[HSE06 hybrid DFT] Sr5Au4Ge in P4/mmm, (110) slab, 10.6-Å-thick slab: calculated electronic band gap = 0.0 eV
[LMBJ] In3Ga5P4As4 in Cm: calculated electronic band gap = 1.3 eV
[HSE06 hybrid DFT] Cs2ThH2S4 in P-1: calculated electronic band gap = 3.6 eV
[r2SCAN meta-GGA] TlMnCl3 in Pnma, (010) slab, 7.5-Å-thick slab: calculated electronic band gap = 3.2 eV
[BEEF-vdW] CaHf2Ir2 in Fmmm: calculated electronic band gap = 0.0 eV
[HSE06 hybrid DFT] InAl2As3 in Cmc21, (100) surface, 12.3 Å film: calculated electronic band gap = 2.1 eV
[GW (G0W0 from r²SCAN)] Ag2Hg6BiSbO12 in R-3: calculated electronic band gap = 1.7 eV
[GGA-PBEsol] Nb3V2Tl in Cmmm: calculated electronic band gap = 0.0 eV